We ran ωB97X-D3(BJ) on the reactant-side complex (gas-phase oxidative addition, Ru(CO)3 + HCl → RuHCl(CO)3) (total electron spin 0) and found that its relative entropy at 298 K and 1 bar (vs. separated reactants) is -128.2 J/(mol K) and its net Hirshfeld charge on the first reactant moiety is -0.21 e.

When the product complex (PC) for the ligand exchange MoO2Cl2(g) + AlH(CH3)2(g) → MoH(O)2Cl(g) + Al(CH3)2Cl(g) (total electron spin 0) is calculated with ωB97X-D3(BJ), the relative entropy at 298 K and 1 bar (vs. separated reactants) is -174.6 J/(mol K), the O–Al bond length (additional bond between the reactants) is 1.83 Å, the MBO(O–Al) for the additional bond between reactants 1 and 2 is 0.67 and the net Hirshfeld charge on the first reactant moiety is -0.04 e.

We ran ωB97X-D3(BJ) on the reactant-side complex (gas-phase ligand exchange, TaBr5 + Al(C2H5)3 → Ta(C2H5)Br4 + Al(C2H5)2Br) (total electron spin 0) and found that its relative entropy at 298 K and 1 bar (vs. separated reactants) is -195.4 J/(mol K), its Ta–H bond length for the shorter additional bond between the two reactants is 2.28 Å, its Mayer bond order of the shorter additional Ta-H bond between the two reactants is 0.13, its length of the longer additional bond between the reactants (Ta-H) is 2.29 Å, its Ta-H Mayer bond index for the longer of the additional bonds between the reactant fragments is 0.13 and its net Hirshfeld charge on the first reactant moiety is 0.12 e.

When the reactant complex of the gas-phase ligand exchange Rh(Me-amd)(CO)2 + BH3 → RhH(CO)2 + BH2N(C(CH3)(NCH3))(CH3) (singlet; Me-amd: N,N'-dimethylacetamidinate) is calculated with ωB97X-D3(BJ), the relative entropy at 298 K and 1 bar (vs. separated reactants) is -163.5 J/(mol K) and the net Hirshfeld charge on the first reactant moiety is 0.43 e.